NiAsP [#29], neutral V(Ni), 24-atom cell | GGA-PBEsol | mean outward NN displacement Δr around the defect -0.057 angstrom | maximum host-atom displacement Δr_max 0.153 angstrom
TiTaSi2 [#166], neutral V(Ta), 28-atom cell | GGA-PBEsol | mean outward NN displacement Δr around the defect -0.496 angstrom | maximum host-atom displacement Δr_max 0.532 angstrom
NaLuS2 (sodium lutetium sulfide) [#166], neutral V(S), 28-atom cell | GGA-PBE | mean outward NN displacement Δr around the defect -0.043 angstrom | maximum host-atom displacement Δr_max 0.077 angstrom
IrCuAl4 [I422], neutral Ir vacancy, 24-atom cell | GGA-PBEsol | mean outward NN displacement Δr around the defect -0.056 angstrom | maximum host-atom displacement Δr_max 0.149 angstrom
AlIn2SbAs2 [#156], neutral V(Sb), 24-atom cell | GGA-PBEsol | mean outward NN displacement Δr around the defect -0.242 angstrom | maximum host-atom displacement Δr_max 0.516 angstrom
VWS4 [#38], neutral S(W), under -3% of biaxial strain in the (10-10) plane, 24-atom cell | PBE+D3(BJ) | mean outward NN displacement Δr around the defect 0.020 angstrom | maximum host-atom displacement Δr_max 0.074 angstrom
ζ′-SnAu5, neutral V(Sn), 24-atom cell | GGA-PBE | mean outward NN displacement Δr around the defect -0.085 angstrom | maximum host-atom displacement Δr_max 0.096 angstrom
Li2GeTeO6 [#146], neutral Te(Li) (3-fold site), 40-atom cell | GGA-PBE | mean outward NN displacement Δr around the defect 0.184 angstrom | maximum host-atom displacement Δr_max 0.306 angstrom
ordered Si0.5Ge0.5 [#156], neutral V(Ge) (site 2 of 4), 32-atom cell | GGA-PBEsol | mean outward NN displacement Δr around the defect -0.275 angstrom | maximum host-atom displacement Δr_max 0.285 angstrom
NbTaLi2O6 [#146], neutral Nb(Li) (site 1 of 2), 40-atom cell | GGA-PBE | mean outward NN displacement Δr around the defect -0.007 angstrom | maximum host-atom displacement Δr_max 0.125 angstrom
NbTaS2F4 [#123], neutral V(Nb), 32-atom cell | GGA-PBEsol | mean outward NN displacement Δr around the defect 0.154 angstrom | maximum host-atom displacement Δr_max 0.183 angstrom
ordered Hf0.75Ti0.25C [#12], neutral V(Hf) (site 1 of 2), 32-atom cell | GGA-PBEsol | mean outward NN displacement Δr around the defect 0.076 angstrom | maximum host-atom displacement Δr_max 0.085 angstrom
GaAs (gallium monoarsenide) [#156], neutral Ga(As), 36-atom cell | GGA-PBE | mean outward NN displacement Δr around the defect -0.012 angstrom | maximum host-atom displacement Δr_max 0.060 angstrom
SnGe2SiO8 [#47], neutral Sn(Ge) (site 2 of 2), 36-atom cell | GGA-PBE | mean outward NN displacement Δr around the defect 0.106 angstrom | maximum host-atom displacement Δr_max 0.138 angstrom
WGeSi [I4mm], neutral Ge vacancy, 27-atom cell | GGA-PBE | mean outward NN displacement Δr around the defect -0.036 angstrom | maximum host-atom displacement Δr_max 0.235 angstrom
Ga3B4As7 [Cm], neutral Ga-on-B antisite (site 3 of 4), 42-atom cell | GGA-PBEsol | mean outward NN displacement Δr around the defect 0.245 angstrom | maximum host-atom displacement Δr_max 0.364 angstrom
HgLiNa [#187], neutral V(Hg), 36-atom cell | GGA-PBE | mean outward NN displacement Δr around the defect 0.006 angstrom | maximum host-atom displacement Δr_max 0.026 angstrom
Au5Sb [#155], neutral V(Sb), 24-atom cell | GGA-PBEsol | mean outward NN displacement Δr around the defect -0.095 angstrom | maximum host-atom displacement Δr_max 0.132 angstrom
Ge7Si [Amm2], neutral Ge vacancy (site 1 of 5), 32-atom cell | GGA-PBE | mean outward NN displacement Δr around the defect -0.249 angstrom | maximum host-atom displacement Δr_max 0.393 angstrom
ferroelectric lithium metaniobate [#161], neutral V(Li), 40-atom cell | GGA-PBEsol | mean outward NN displacement Δr around the defect 0.108 angstrom | maximum host-atom displacement Δr_max 0.138 angstrom
CdZn2S3 [P3m1], neutral S vacancy (next to 3 Cd and 1 Zn), 24-atom cell | r²SCAN | mean outward NN displacement Δr around the defect -0.258 angstrom | maximum host-atom displacement Δr_max 0.490 angstrom
galena (lead monosulfide) [#225], neutral V(Pb), 32-atom cell | GGA-PBE | mean outward NN displacement Δr around the defect 0.072 angstrom | maximum host-atom displacement Δr_max 0.077 angstrom
Ni2PdCo3Fe6 [#65], neutral V(Co) (next to 8 Fe, 3 Ni and 1 Pd), 24-atom cell | GGA-PBEsol | mean outward NN displacement Δr around the defect -0.021 angstrom | maximum host-atom displacement Δr_max 0.069 angstrom
SnCdF6 [#148], neutral Sn(Cd), 32-atom cell | GGA-PBE | mean outward NN displacement Δr around the defect 0.098 angstrom | maximum host-atom displacement Δr_max 0.156 angstrom